Within RPBE//r²SCAN+rVV10, the etch step (*O)Si(OH)3 + H2O(g) + H2O(g) → *OH + H2O(g) + Si(OH)4(g) (H2O breaking the last Si-O back bond, with a second H2O as the proton's relay; once the site has reacted with 2 H2O) on hydroxylated (101) surface of α-cristobalite SiO2 with 4.9 single silanol groups nm⁻² (1.63 nm² surface cell) (remark: not checked against measurements) is found to have a co-adsorption energy of both molecules before reaction (negative if bound) of -0.74 eV, a reaction energy (from the separated reactants to the separated products) of -0.09 eV, a reaction energy (from the separated reactants to the separated products, at the best site found) of -0.14 eV, a reaction energy (from the separated reactants to the adsorbed products, before desorption) of -0.78 eV and a desorption energy of both gaseous products of 0.69 eV.